{"compound": "the transition state in the aqueous cleavage of the Zn-Se bond of Zn(OH)(H2O)2-SeH (a cluster model of ZnSe) by acid hydrolysis with H3O⁺", "system": "3 further explicit waters, etchant at 1 mol/L, hydrolysis; at this point: Zn-Se breaks", "method": "B3LYP-D4/C-PCM", "d(Zn–Se) for the bond to the leaving group [Å]": 3.480, "abs(ν_imag) [cm-1]": 55}